Simulation summary

crystal  system  theory  remark  ΔE_elec of reaction [eV]  reaction Gibbs energy at 200 °C with all gaseous species at partial pressures of 1 bar [eV]  reaction Gibbs energy at 300 °C with all gaseous species at partial pressures of 1 bar [eV]  reaction Gibbs energy at 400 °C with all gaseous species at partial pressures of 1 bar [eV]
reaction 3 Al(N(CH3)2)3(g) + 2 NiCp(NO)(g) + 9/2 H2(g) → Ni2Al3(s) + 2 CpH(g) + 3 HN(CH3)2(g) + 6 CH3NCH2(g) + 2 NH3(g) + 2 H2O(g)  -  optB88-vdW//rev-vdW-DF2  this method missed its lab check, putting depositions too far uphill  0.51  -4.12  -5.13  -6.12
reaction Cu(acac)2(g) → Cu(s) + 15/8 CH3CCH(g) + 2 CH2CO(g) + 3/8 CO2(g) + 5/4 H2O(g)  acac: acetylacetonate  r²SCAN+rVV10//rev-vdW-DF2  this method missed its lab check, putting depositions too far uphill  6.33  2.32  1.58  0.84